[r2SCAN] Cu3BSe4 (#121): permittivity at 633 nm (ε1) = -1.3, permittivity at 633 nm (ε2) = 1.6